formula  space group  theory  result
Rb3Li2GaF9  P-3m1  r2SCAN  mean Bader basin volume (Rb) 21.4 Å³; mean Bader basin volume (Li) 3.2 Å³; mean Bader basin volume (Ga) 6.5 Å³; mean Bader basin volume (F) 14.0 Å³
TiTaSnC  P-6m2  r2SCAN  mean Bader basin volume (Ti) 9.8 Å³; mean Bader basin volume (Ta) 14.1 Å³; mean Bader basin volume (Sn) 24.2 Å³; mean Bader basin volume (C) 12.5 Å³
Ca2TiTaO6  C2/m  r2SCAN+U  mean Bader basin volume (Ca) 11.9 Å³; mean Bader basin volume (Ti) 7.9 Å³; mean Bader basin volume (Ta) 8.8 Å³; mean Bader basin volume (O) 13.2 Å³
Rb(O2)F2  P-1  r2SCAN+rVV10  mean Bader basin volume (Rb) 25.7 Å³; mean Bader basin volume (O) 12.7 Å³; mean Bader basin volume (F) 17.0 Å³
Ca3Zr2O7  Cmcm  r2SCAN  mean Bader basin volume (Ca) 12.6 Å³; mean Bader basin volume (Zr) 9.9 Å³; mean Bader basin volume (O) 15.2 Å³
NaBa3PaO6  R-3c  r2SCAN  mean Bader basin volume (Na) 9.0 Å³; mean Bader basin volume (Ba) 25.2 Å³; mean Bader basin volume (Pa) 15.1 Å³; mean Bader basin volume (O) 16.9 Å³
NaCe2Ag3S6  C2/m  r2SCAN  mean Bader basin volume (Na) 9.0 Å³; mean Bader basin volume (Ag) 19.6 Å³; mean Bader basin volume (Ce) 18.5 Å³; mean Bader basin volume (S) 26.1 Å³
TaFeSi2  Immm  r2SCAN  mean Bader basin volume (Ta) 13.6 Å³; mean Bader basin volume (Fe) 11.3 Å³; mean Bader basin volume (Si) 13.4 Å³
C28H14F10N4  P-1  r2SCAN+rVV10  mean Bader basin volume (C) 9.4 Å³; mean Bader basin volume (H) 6.6 Å³; mean Bader basin volume (N) 15.0 Å³; mean Bader basin volume (F) 15.4 Å³
K4Y3NpS8  R-3m  r2SCAN+rVV10  mean Bader basin volume (K) 20.7 Å³; mean Bader basin volume (Y) 14.6 Å³; mean Bader basin volume (Np) 20.9 Å³; mean Bader basin volume (S) 33.3 Å³
Ni6Cu2N  Fm-3m  r2SCAN  mean Bader basin volume (Ni) 10.4 Å³; mean Bader basin volume (Cu) 11.2 Å³; mean Bader basin volume (N) 7.2 Å³
Tl3Mg2CoF9  P-3m1  r2SCAN+U  mean Bader basin volume (Tl) 23.5 Å³; mean Bader basin volume (Mg) 4.6 Å³; mean Bader basin volume (Co) 9.2 Å³; mean Bader basin volume (F) 13.0 Å³
CrMn2Si6  C222  r2SCAN  mean Bader basin volume (Cr) 9.9 Å³; mean Bader basin volume (Mn) 10.4 Å³; mean Bader basin volume (Si) 12.3 Å³
Hf3Ta3N  Fd-3m  r2SCAN  mean Bader basin volume (Hf) 15.6 Å³; mean Bader basin volume (Ta) 21.0 Å³; mean Bader basin volume (N) 12.8 Å³
CsCd2Zn2As3  P4mm  r2SCAN+rVV10  mean Bader basin volume (Cs) 36.9 Å³; mean Bader basin volume (Cd) 20.5 Å³; mean Bader basin volume (Zn) 15.6 Å³; mean Bader basin volume (As) 30.3 Å³
AgCdAsO4  Fdd2  r2SCAN  mean Bader basin volume (Ag) 18.9 Å³; mean Bader basin volume (Cd) 14.6 Å³; mean Bader basin volume (As) 7.7 Å³; mean Bader basin volume (O) 13.6 Å³